DFT results

At the HSE03 level, BaSr2SiO5 (Fmmm) (remark: doubtful: it includes the strain energy of another functional's geometry) shows an E_mix (ref. Ba3SiO5 and Sr3SiO5, both I4/mcm) of 41.92 meV atom⁻¹.